According to DFT (r2SCAN), brittle cleavage along a (0001) sheet of Fe solutes occupying Ru lattice sites in ruthenium metal (space group P63/mmc) (Fe in the uncleaved crystal, Fe areal density 3.95 nm⁻², i.e. 1 per 4 primitive 2D cells, uncharged cell, interlayer spacing 2.13 Å at the cut) has a QTAIM atomic charge q(Fe) of 0.48 e, a shortest iron-ruthenium distance of 2.631 Å, a local magnetic moment on Fe of 2.78 Bohr magnetons and a length increase ΔL perpendicular to the sheet of -0.07 Å.
At the DFT (r2SCAN) level, a substitutional Fe atom in elemental silver (space group Fm-3m) shows a QTAIM atomic charge q(Fe) of 0.52 e, a local magnetic moment on Fe of 3.15 Bohr magnetons and a shortest iron-silver distance of 2.85 Å.
At the DFT (r2SCAN) level, Fe in an interstitial position in tantalum mononitride (space group P-62m) shows a QTAIM atomic charge q(Fe) of -0.36 e, a local magnetic moment on Fe of 0 Bohr magnetons, an Ω_rel of 12.8 Å³, a shortest iron-nitrogen distance of 1.93 Å and a shortest iron-tantalum distance of 2.11 Å.
According to DFT (r2SCAN), a Fe atom occupying a Ti lattice site in titanium diboride (space group P6/mmm) has a QTAIM atomic charge q(Fe) of 0.92 e, a local magnetic moment on Fe of 3.01 Bohr magnetons, an Ω_rel of -0.8 Å³, a shortest iron-boron distance of 2.37 Å and a shortest iron-titanium distance of 3.02 Å.